{"compound": "atomic F adlayer on Al-terminated NiAl(100)", "system": "in-plane cell area 1.0 nm²", "method": "RPBE//rev-vdW-DF2", "remark": "not checked against measurements; may be far too high, as forms that rebuild the surface were set aside", "E_form per adsorbate (mean, 20.1 nm⁻², F₂(g) reference) [eV]": -3.88}
{"compound": "an adlayer of atomic Cu on Al/Cu-terminated θ-CuAl2(101)", "system": "1.41 nm² cell", "method": "RPBE//rev-vdW-DF2", "remark": "not checked against measurements; the surface itself rearranges; may be far too high, as forms that rebuild the surface were set aside", "mean formation energy per adsorbate under Cu-rich conditions (μ_Cu of the bulk solid) at 8.5 nm⁻² [eV]": -0.10}
{"compound": "C5H4CH3(ads) layer on the Rh(100) slab", "system": "in-plane cell area 1.82 nm²", "method": "rev-vdW-DF2", "remark": "not checked against measurements", "mean formation energy per adsorbate at 0.6 per nm², against CH₄(g) and H₂(g) [eV]": 3.56, "mean formation energy per adsorbate at 1.1 per nm², against CH₄(g) and H₂(g) [eV]": 3.60, "mean formation energy per adsorbate at 1.7 per nm², against CH₄(g) and H₂(g) [eV]": 3.64, "mean formation energy per adsorbate at 2.2 per nm², against CH₄(g) and H₂(g) [eV]": 3.67, "mean formation energy per adsorbate at 2.8 per nm², against CH₄(g) and H₂(g) [eV]": 3.78}